Computed values

At the r2SCAN level, a Zn atom (bonded to 4 O; 3.34 Å from the defect) at interstitial H (charge -1; as a hydroxyl; nearest metals Zn at 2.3 Å, Zn at 2.5 Å, Zn at 2.7 Å, In at 2.7 Å and In at 2.7 Å) in amorphous In-Zn oxide (In:Zn = 1:3) (remark: not checked against measurements; a learned potential made the glass; it may ionize in a larger cell; metals trap two of the electrons, and in HSE06 such forms are almost never as stable as charge +1; without the cell's charged background, about 0.2 eV higher per unit of positive charge; with the core hole its sign may differ) shows an initial-state Zn 1s binding-energy shift (relative to its element's mean in the defect-free film) of -0.07 eV and an initial-state Zn 1s binding-energy shift (relative to the same atom without the defect) of -0.01 eV. According to r2SCAN, a Zn atom (bonded to 4 O; 3.90 Å from the defect) at an O vacancy (charge +2; the missing O was bonded to 1 Ga and 3 Zn; nearest metals Zn at 2.3 Å, Zn at 2.4 Å, Zn at 2.5 Å, Ga at 3.1 Å and Zn at 3.4 Å) in a-GaZnO (Ga:Zn = 1:5) (remark: not checked against measurements; a learned potential made the glass; includes a lasting rearrangement of the glass; without the cell's charged background, about 0.2 eV higher per unit of positive charge; with the core hole its sign may differ) has an initial-state Zn 1s binding-energy shift (relative to its element's mean in the defect-free film) of 0.19 eV and an initial-state Zn 1s binding-energy shift (relative to the same atom without the defect) of -0.11 eV.